DFT results

| Crystal | Space group | System | Functional | Remark | Result |
|---|---|---|---|---|---|
| hafnon (HfSiO<sub>4</sub>) | - | Ge at the Hf position (Ge<sub>Hf</sub>), total spin moment of 0 μB in the 0 charge state and 1 μB in the -1 charge state | r²SCAN + one-dimensional multiphonon theory with HSE06 coupling | one charge is never the lowest (negative U); other routes probably dominate; such values missed their lab check badly, and real capture can be far faster | direct multiphonon capture cross-section at 300 K (hole capture at charge -1) 3.9e-23 cm² |
| reaction Al(CH3CH(CH2)CH3)3* + Ni(tmeda)Cl2* → Al(CH3CH(CH2)CH3)3Cl* + Ni(tmeda)Cl* on Al-terminated NiAl(100) | - | tmeda: tetramethylethylenediamine | harmonic transition-state theory on RPBE//rev-vdW-DF2 | only an estimate, as no saddle converged | log10 of the forward rate constant in s⁻¹ (200 °C, per site at unit coverages) 1.7; log10 of the forward rate constant in s⁻¹ (300 °C, per site at unit coverages) 3.9; log10 of the forward rate constant in s⁻¹ (400 °C, per site at unit coverages) 5.5; log10 of the backward rate constant in s⁻¹ (300 °C, per site at unit coverages) 1.2 |
| Ge(001)-(2×1) with all other surface sites capped by H | - | reaction SiH2Cl2(g) → SiH2Cl* + Cl* (dissociative adsorption; SiH2Cl goes to the P atom and Cl to the Ge atom) at the two atoms of one dimer (bare Ge and bare P), cell cross-section 2.56 nm² parallel to the surface | RPBE//r²SCAN+rVV10 | not checked against measurements | adsorption energy before reaction (negative if bound) 0.25 eV; reaction energy (from the separated reactants to the product) 0.52 eV |
| zinc indium gallium oxide ZnInGaO<sub>4</sub> | R3m | Nb at the Zn position (Nb<sub>Zn</sub>), ordered approximant, +3 charged defect, excl. free-carrier scattering, directional avg. | r²SCAN + T-matrix and Boltzmann transport | this method missed its lab check on dopants that give free carriers; the defect's scattering is probably a little low; the real, disordered material conducts heat much less well | threshold defect concentration (lowering the lattice thermal conductivity at 300 K by 50%) 4.7e+20 cm⁻³ |